{"formula": "Ge1 Ta1 V1", "sg": "Pnma, no. 62", "case": "(010) slab, film thickness 5.1 Å", "xc": "GGA-PBEsol", "density of states within about 0.2 eV of the Fermi level [states/eV per atom]": 0.796, "spin polarisation near the Fermi level [%]": 3.90, "largest spin moment on one atom [μB]": 0.647}
{"formula": "ordered In0.5Al0.5Sb", "sg": "R3m, no. 160", "xc": "r²SCAN", "lattice constant a [Å]": 4.500, "lattice constant c [Å]": 22.07}
{"formula": "Ba1 Ca2 Ga2 Zn2", "sg": "R-3m, no. 166", "xc": "r2SCAN+SOC", "density of states within about 0.2 eV of the Fermi level [states/eV per atom]": 0.396}
{"formula": "Ba5Ta2Nb2O15", "sg": "P3m1", "xc": "r2SCAN+rVV10", "remark": "doubtful: it includes the strain energy of another functional's geometry", "energy of mixing from Ba5Ta4O15 and Ba5Nb4O15 in the P-3m1 structure [meV/atom]": -0.095}
{"formula": "K2 O6 Sn1 Ta1", "sg": "Fm-3m, no. 225", "case": "neutral Sn-on-K antisite, 30-atom supercell, referenced to the pure elements", "xc": "MACE-MPA-0 (machine-learned potential)", "formation energy [eV]": -1.47}
{"formula": "I2 Mg2 Se1", "sg": "P-3m1, no. 164", "case": "2D sheet, 1L nanosheet", "xc": "r2SCAN+D3(BJ)", "formation energy [eV per atom]": -1.42}
{"formula": "Ag2 Ga1 Zn8", "sg": "C2/m, no. 12", "case": "(100) slab, film thickness 20.1 Å", "xc": "r2SCAN+D3(BJ)-ATM", "surface energy [J/m²]": 1.28}
{"formula": "Co6 Fe1 Mn5", "sg": "Cmmm, no. 65", "xc": "r²SCAN", "lattice constant a [Å]": 4.019, "lattice constant b [Å]": 12.05, "lattice constant c [Å]": 5.678}
{"formula": "Sc3AlO", "sg": "Pm-3m", "case": "Ge substituting for Al, 1 in 8", "xc": "BEEF-vdW", "density of states within about 0.4 eV of the Fermi level [states/eV per atom]": 0.701}
{"formula": "Mg1 Te3 Zn2", "sg": "Cc, no. 9", "case": "(010) slab, film thickness 19.8 Å", "xc": "GGA-PBEsol", "ionization potential [eV]": 5.32}
{"formula": "InGaAsSb", "sg": "P3m1", "case": "Zn substituting for Ga, 1 in 9", "xc": "vdW-DF-C09", "remark": "doubtful: it includes the strain energy of another functional's geometry", "substitution energy [eV]": 0.70}
{"formula": "Na2 O6 Si1 Te1", "sg": "R3, no. 146", "case": "vanadium at the Te position, 1 in every 4 substituted", "xc": "HSE06", "calculated widest gap near the Fermi level [eV]": 2.781, "calculated gap between filled and empty levels [eV]": 1.111, "net spin moment of the cell [μB]": 1, "largest spin moment on one atom [μB]": 0.188}
{"formula": "In8P5Sb3", "sg": "Pm", "case": "neutral O interstitial, 32-atom cell", "xc": "r²SCAN", "largest shift of a host atom [Å]": 0.561}
{"formula": "Au1 Rh2 Y4", "sg": "R-3m, no. 166", "case": "(10-11) slab, film thickness 12.4 Å", "xc": "PET-MAD-S 1.6 (machine-learned potential)", "surface energy [J/m²]": 1.21}
{"formula": "tetragonal caesium superoxide", "case": "neutral O vacancy defect, 24-atom supercell, Cs-rich conditions", "xc": "GGA-PBEsol", "formation energy [eV]": 0.52}
{"formula": "Hf1 Pd1 Si1", "sg": "P31m, no. 157", "case": "neutral Pd-on-Si antisite (next to 3 Hf and 6 Pd), 27-atom supercell", "xc": "HSE06", "remark": "doubtful: the average over energy may be far from the value at the Fermi level itself, and can even change the other way", "density of states within about 0.4 eV of the Fermi level [states/eV per atom]": 0.293}
{"formula": "Al1 C2 Ta2 Zr3", "sg": "P3m1, no. 156", "case": "neutral Ta vacancy defect (site 1 of 2), 32-atom supercell", "xc": "TM", "density of states within about 0.4 eV of the Fermi level [states/eV per atom]": 0.588}
{"formula": "La1 Mg1 Ru1", "sg": "P31m, no. 157", "case": "Ni at the Ru position (next to 3 La and 6 Mg), 1 in every 9 substituted", "xc": "r²SCAN", "substitution energy [eV]": -0.63}
{"formula": "Nb2 Rh9 Zn1", "sg": "P4/mmm, no. 123", "case": "Ti at the Nb position, Ti doping level: 25%", "xc": "optB88-vdW", "density of states within about 0.4 eV of the Fermi level [states/eV per atom]": 0.877}
{"formula": "ordered Sn0.6Si0.4", "sg": "Imm2, no. 44", "xc": "r²SCAN", "volume [Å³ per atom]": 28.3}
{"formula": "Ca1 Rh3 Sn2", "sg": "P6mm, no. 183", "case": "Sr at the Ca position, 1 in every 6 substituted", "xc": "r2SCAN+rVV10+SOC", "density of states within about 0.4 eV of the Fermi level [states/eV per atom]": 0.484}
{"formula": "Au1 La8 Zn2", "sg": "C2/m, no. 12", "xc": "GGA-PBEsol", "remark": "without LO-TO splitting", "highest zone-center phonon frequency [cm⁻¹]": 140}
{"formula": "Au1 La1 O1", "sg": "P4/nmm, no. 129", "case": "(101) slab, film thickness 3.5 Å", "xc": "HSE06", "calculated band gap [eV]": 1.74}
{"formula": "Fe8Pt3Ni", "sg": "Pmmm", "case": "neutral Ni vacancy, 48-atom cell", "xc": "r2SCAN+rVV10", "density of states within about 0.4 eV of the Fermi level [states/eV per atom]": 0.652, "spin polarisation near the Fermi level [%]": -64.53, "net spin moment of the cell [μB]": 103.2, "largest spin moment on one atom [μB]": 3.187}